## B2 Ca1 Mn1 O5 (P21/c)
hybrid DFT (HSE06) results
calculated lowest direct bandgap: 4.94 eV